Calculated properties

Formula; Symmetry; Functional; Distance to the next valence band [eV]
Cs₃AcV₂O₈; P-3m1, #164; r²SCAN; 0.00
Ba₂PdH₄; Pnma, #62; r²SCAN; 0.00
FrRbSb3; Fmmm; r2SCAN+rVV10; 0.76
Na₂PdO₂; Cmc2₁, #36; r²SCAN; 0.00
Bi₄GeSe₇; P-3m1, #164; r2SCAN+rVV10; 0.09
Rb₂YScTe₄; P2/m, #10; r2SCAN+rVV10; 0.00
CsIn₅Br₆; C2/m, #12; r2SCAN+rVV10; 0.58
LiAlSi2O6·H2O; P1; r²SCAN; 0.07